Computed values

CH8N4O4S [P-1] by DD-r2SCANH => calculated E_gap 9.60 eV
C46H26Br6N8O12 [P-1, #2], pressurized to 3 GPa by rVV10 => mean atomic volume 9.9 Å³/atom
SrCuSF [P4/nmm, #129], -2.4% [001] uniaxial strain by r2SCAN (remark: doubtful) => directionally averaged hole effective mass (harmonic mean) 1.037 m₀
Sr2ScTaO6 [P4/mmm, #123], +1% [001] uniaxial strain by PBEsol => mean atomic volume 13.2 Å³/atom
BaCaSeTe [R3m, #160] by PBEsol => mean atomic volume 33.2 Å³/atom
LiZrPd2 [P6_3/mmc, #194] by r2SCAN+SOC => N(E) within ~0.2 eV of EF 0.469 states/eV per atom
C15 NbCo2 [Fd-3m] by PET-OMat-S (machine-learned potential) => bulk modulus K 202 GPa
In2B4PSb5 [P3m1], +1.5% biaxial strain in the (0001) plane by rev-vdW-DF2 => mean atomic volume 22.2 Å³/atom
Ag2HfSO6 [Fm-3m] by PBEsol => mean atomic volume 10.4 Å³/atom
Mg2CdSn3O6 [Cm, #8], +2.25% [100]/[010] shear strain by HSE06+D3 => calculated direct band gap 2.634 eV, strain energy 0.158 meV/atom, τ 0.221 GPa
TiPtO4 [Immm, #71] by PBEsol => mean atomic volume 10.6 Å³/atom
K5AgO2Po [P4/mmm, #123] by PET-MAD-S 1.6 (machine-learned potential) => Hill shear modulus 10.55 GPa, Hill Young's modulus EH 27.52 GPa, elastic stiffness c11 43.83 GPa, elastic stiffness c12 9.85 GPa, elastic stiffness c13 14.04 GPa, elastic stiffness c33 48.51 GPa
MnGeSe3 [Cmcm, #63] by PBEsol (remark: doubtful) => highest spin moment of any atom 3.257 Bohr magnetons
YLuCd2P2O2 [P2/m, #10] by r2SCAN => electron effective mass m* 0.33 m₀
Hf2ZrN [Cmmm, #65] by PET-MAD-S 1.6 (machine-learned potential) => heat of formation -1.01 eV per atom
C10H4Br4N2 [Cc, #9], pressurized to 2 GPa by r2SCAN-L => electron effective mass m* 2.74 m₀